{"compound": "cubic Re3Si", "space_group": "Pm-3n", "method": "PET-OMat-S (machine-learned potential)", "formation energy per atom [eV per atom]": 0.27, "measured": "Re3Si (phase not stated): formation enthalpy -12.6 kcal/mol (298 K)"}
{"compound": "rhombohedral Ca3O6Se", "space_group": "R-3", "method": "r²SCAN+rVV10", "cell volume per atom [Å^3/atom]": 12.0}